First-principles data

Compound, Symmetry, Functional, Longitudinal acoustic velocity (polycrystalline average) [km/s], "Speed of sound (shear waves, polycrystal) [km/s]", Debye temperature (elastic) [K], experiment
CdV2Se4, Fd-3m, MACE-MPA-0 (machine-learned potential), 4.182, 1.909, 223.2, -
LaIn₃ intermetallic, Pm3̄m, MACE-MPA-0 (machine-learned potential), 3.496, 2.053, 224.3, "Debye temperature 170 K (AuCu3 type, calorimetric, fit to heat capacity over 7-300 K)"